Within hybrid DFT (HSE06), the (11-20) face of RuRhCoAl (P3m1) (6.8 Å film) is found to have a net magnetization of 1.0 μB per atom.

The (11-20) surface of Co3PdNi2 (P3m1) (6.3 Å film) was studied in DFT (r2SCAN), where its net magnetization equals 1.3 μB per atom.

A (10-10) slab of GdPdAl (about 12 Å thick, with Y for the outermost Gd) was studied in hybrid DFT (HSE06), where its net magnetization equals 1.6 μB per atom.

MnFePd3Ni3 (P4mm) was studied in DFT (LDA), where its net magnetization equals 1.2 μB per atom.

The (100) face of Rb2VCl3F (Immm) (4.2 Å film) was studied in DFT (PBEsol) (remark: not the ground state), where its net magnetization equals 0.4 μB per atom.

The (11-20) face of MoZnInF6 (P312) (5.5 Å film) was studied in DFT (r2SCAN), where its net magnetization equals 0.3 μB per atom.

Within DFT (PBEsol), the (11-20) face of CrAlF6 (R-3) (7.4 Å film) is found to have a net magnetization of 0.4 μB per atom.

A (110) film of LaPtAs (about 7 Å thick (on the ordered crystal's own axes), with Eu for the outermost La) was studied in DFT (PBEsol), where its net magnetization equals 0.9 μB per atom.

Within DFT (r2SCAN), MnFe4Al3 (P4/mmm) (remark: doubtful: it relaxed to a cell whose proportions differ from the given one's by over 8%) is found to have a net magnetization of 1.5 μB per atom.

Within SOGGA11, RbCr5S8 (C2/m) is found to have a net magnetization of 1.1 μB per atom.

Ru2IrCo4 (Cm) was studied in DFT (PBEsol), where its net magnetization equals 0.8 μB per atom.

CoAuIn (P3m1) was studied in hybrid DFT (HSE06), where its net magnetization equals 0.6 μB per atom.

Within DFT (r2SCAN), the (11-20) face of CrCdO6I (P312) (5.1 Å film) (remark: not the ground state) is found to have a net magnetization of 0.1 μB per atom.

Within HSEsol, Mg2CoBr6 (P-31m) is found to have a net magnetization of 0.3 μB per atom.

VCu5 (P2/m) was studied in vdW-DF-C09, where its net magnetization equals 0.4 μB per atom.

Within DFT (r2SCAN), the (110) face of VMn2As (Fm-3m) (4.0 Å film) (remark: doubtful) is found to have a net magnetization of 1.1 μB per atom.